Computed values

tetragonal ordered InP0.5As0.5 (space group P-4m2, No. 115) ((001)-plane biaxial strain: +2.4%, cell clamped out of plane) was studied in PBE+D3, where its wavenumber of the lowest-lying optical phonon at the Brillouin zone centre (negative if imaginary) equals 72.19 cm-1.

Within PET-MAD-S 1.6 (machine-learned potential), rhombohedral ordered In0.8Al0.2P (space group R3m, No. 160) is found to have a wavenumber of the lowest-lying optical phonon at the Brillouin zone centre (negative if imaginary) of 40.30 cm-1.